DFT results

MgCd2S2Se (space group Imm2) by r²SCAN -> frequency of the lowest Γ-point optical mode (negative values denote imaginary frequencies) 50.25 cm^-1
Pb3 S1 Se2 Sn1 Te1 (space group Pmm2, orthorhombic), +1% uniaxial strain along [100] by PET-OMat-S (machine-learned potential) -> frequency of the lowest Γ-point optical mode (negative values denote imaginary frequencies) -33.75 cm^-1
δ-Pd2Al3, -1% biaxial strain in the (11-20) plane by PET-OMat-S (machine-learned potential) -> frequency of the lowest Γ-point optical mode (negative values denote imaginary frequencies) 136.4 cm^-1
Si1 Ta1 Zr1 (space group I4/mmm, tetragonal), +1.5% shear strain between [001] and [100] by HSE12 -> frequency of the lowest Γ-point optical mode (negative values denote imaginary frequencies) 139.9 cm^-1